First-principles data

Task: estimate the DFT-HSE06 result for Sr3MnN3 (P63/m) (+0.5% biaxial strain in the (0001) plane).
Answer: calculated bandgap 0.00 eV

Task: estimate the DFT-r2SCAN result for moganite (silicon dioxide) (+4.5% shear strain between [010] and [001]).
Answer: average electron effective mass 0.50 m₀
Measurements on SiO2 (amorphous) find an electron mass of 0.5 m_e (film, tunnelling effective mass, thermally grown thin oxide, Fowler-Nordheim tunnelling).